At the DFT (r2SCAN) level, Ba1 P2 Zr1 (space group R$\bar{3}$m) (temperature: 1500, phases: crystal) shows a volume of the crystal at 1500 K from ab initio molecular dynamics of 26.49 Å³/atom.